{"compound": "orthorhombic ordered BaZr0.5Ti0.5O3", "space_group": "Amm2", "method": "PET-MAD-S 1.6 (machine-learned potential)", "volume [Å³/atom]": 14.1}
{"compound": "A15 SiTa3", "space_group": "Pm-3n", "method": "DFT (PBEsol)", "volume [Å³/atom]": 16.3}